Computed values

Within r2SCAN+rVV10 shifted to the HSE06 gap, C16H10O4 (P2_1/c) is found to have a refractive index at 28° from [001] at a wavelength of 589 nm of 1.90, a RI at 589 nm (vibration direction 53° from a) of 2.54 and a n_b(589 nm) of 2.59.

Mo6O11 (P-1) was studied in r2SCAN+U, where its orbital-resolved DOS at E_F for Mo 4d (eV⁻¹ per Mo atom) equals 0.11 and its orbital-resolved DOS at E_F for O 2p (eV⁻¹ per O atom) equals 0.043.